Computed values

Calculations on the Sr-W pair (Sr_Hf–W_Hf) in m-HfO₂ (charge -1, spin 1/2, about C1 symmetry, nucleus: Sr with 7 O at 2.28 to 2.46 Å, part of the defect, 3.32 Å from the atom with the most spin) with HSE yield a nuclear quadrupole coupling constant of ⁸⁷Sr of 45.0 MHz, an asymmetry parameter η of 0.63, a local spin population from Voronoi analysis of 0.000 electrons and a spin-up minus spin-down s occupation in the atom's PAW sphere of 0.001 electrons.